First-principles data

When Ta3W2CN4 [P3m1] (lattice fixed to that of Ta3Zr2CN4) is calculated with r²SCAN, the mean distance to the closest neighbouring atom is 2.249 Å and the average W-site bond length (6 nearest neighbors) is 2.243 Å.
We ran PBEsol on Ti2MnRu3 [P4/mmm] (on the lattice of V2MnRu3) and found that its mean distance to the closest neighbouring atom is 2.568 Å and its average Ti-site bond length (14 nearest neighbors) is 2.756 Å.